The band of the symmetric C-H stretch of CH2 bonded to C and Zn (one mode per cell) at the reacting site after the step O-SiMe3* + ZnEt2 → O-ZnEt* + SiMe3Et (earlier: SiMe3(NMe2) binds at O-H and loses NMe2 as HNMe2) on (101) surface of α-cristobalite SiO2 with 4.9 Q³ silanols/nm² (cell area 1.6 nm²) was studied in r2SCAN+rVV10 (remark: such values missed their lab check in r2SCAN+rVV10; the product may have lower forms), where its harmonic wavenumber equals 2984 cm-1, its anharmonic wavenumber (Morse estimate) equals 2851 cm-1 and its harmonic wavenumber with D in place of H equals 2173 cm-1.